Q: What does LDA give for beta-Sn (I41/amd, no. 141) (under 2 GPa pressure) (remark: without LO-TO splitting)?
A: The highest phonon wavenumber at q = 0 (without LO–TO splitting) is 146 cm-1.
As measured, Sn (β-Sn, I41/amd) at ambient pressure has a highest zone-centre phonon of 132.5 cm⁻¹ (Γ5 mode, neutron scattering).